First-principles data

According to r2SCAN+rVV10 on rev-vdW-DF2 geometries, an ordered monolayer of the phosphonic acid C11H23O3P (R-PO(OH)2 → RPO3H* + ½ H2, R = undec-10-enyl) on (110) face of bare tungsten (grafting density 4.04 molecules/nm², 2 per simulation cell) (remark: not checked against measurements) has a reaction energy per molecule relative to the uncoated surface and gas-phase molecules (negative = favorable) of -3.76 eV and a work function of the unfunctionalized surface of 5.02 eV.